Compound & Space group & Functional & Result \\
\hline
Bi2K2SrZn & Pmc21 & r2SCAN+rVV10 & quadrupole coupling size (Zn) 6.07 MHz; highest NQR line (Zn) 1.65 MHz \\
CoLa6Ni2 & P21/c & DFT (r2SCAN) & quadrupole coupling size (Ni) 22.3 MHz; highest NQR line (Ni) 11.3 MHz \\
Zr2MnFe3 & R-3m & DFT (r2SCAN) & quadrupole coupling size (Mn) 41.2 MHz; highest NQR line (Mn) 12.4 MHz; field gradient Vzz (Fe) -5.49 ×10²¹ V/m²; field gradient's asymmetry (Fe) 0.14 \\
Mg4MnN8Nb3 & R-3m & DFT (r2SCAN) & quadrupole coupling size (Nb) 21.7 MHz; highest NQR line (Nb) 3.54 MHz \\
CaF12Nb2 & C2 & r2SCAN+rVV10 & quadrupole coupling size (Nb) 22.7 MHz; highest NQR line (Nb) 3.77 MHz \\
H4KLiZn & P63 & DFT (r2SCAN) & quadrupole coupling size (Li) 0.063 MHz; highest NQR line (Li) 0.032 MHz; field gradient Vzz (Zn) 1.30 ×10²¹ V/m²; field gradient's asymmetry (Zn) 0.00; quadrupole coupling size (Zn) 3.85 MHz; highest NQR line (Zn) 1.15 MHz \\
Cu2Pd2Ta & C2/m & DFT (r2SCAN) & quadrupole coupling size (Pd) 92.5 MHz; highest NQR line (Pd) 27.6 MHz; field gradient Vzz (Cu) -2.35 ×10²¹ V/m²; field gradient's asymmetry (Cu) 0.77; quadrupole coupling size (Cu) 12.5 MHz; highest NQR line (Cu) 6.85 MHz \\
Co2SbTe2 & P63/mmc & r2SCAN+rVV10 & quadrupole coupling size (Sb) 214 MHz; highest NQR line (Sb) 64.3 MHz; field gradient Vzz (Te) -4.62 ×10²¹ V/m²; field gradient's asymmetry (Te) 0.00 \\
CaCu6Ga12 & R-3m & DFT (r2SCAN) & quadrupole coupling size (Cu) 1.38 MHz; highest NQR line (Cu) 0.692 MHz \\
C22H18Cl2N2Pd & P-1 & r2SCAN+rVV10 & quadrupole coupling size (Cl) 36.9 MHz; highest NQR line (Cl) 18.5 MHz \\
CaHfIr2Zr & I-4m2 & DFT (r2SCAN) & quadrupole coupling size (Hf) 1294 MHz; highest NQR line (Hf) 277 MHz; field gradient Vzz (Zr) 7.58 ×10²¹ V/m²; field gradient's asymmetry (Zr) 0.00; quadrupole coupling size (Zr) 32.3 MHz; highest NQR line (Zr) 9.68 MHz \\
Co3Ru & P63/mmc & DFT (r2SCAN) & quadrupole coupling size (Ru) 9.68 MHz; highest NQR line (Ru) 2.90 MHz \\
zinc monoantimonide (ZnSb) & Imm2 & r2SCAN+rVV10 & quadrupole coupling size (Sb) 437 MHz; highest NQR line (Sb) 131 MHz \\
F12Rb6Ru & R-3 & DFT (r2SCAN) & quadrupole coupling size (Ru) 5.69 MHz; highest NQR line (Ru) 1.71 MHz \\
GaPdSc4Zn2 & R-3m & DFT (r2SCAN) & quadrupole coupling size (Zn) 1.85 MHz; highest NQR line (Zn) 0.555 MHz; field gradient Vzz (Ga) -1.03 ×10²¹ V/m²; field gradient's asymmetry (Ga) 0.00; quadrupole coupling size (Ga) 4.26 MHz; highest NQR line (Ga) 2.13 MHz \\
La3Ru2Zn & P4/mmm & DFT (r2SCAN) & quadrupole coupling size (Zn) 7.02 MHz; highest NQR line (Zn) 2.11 MHz \\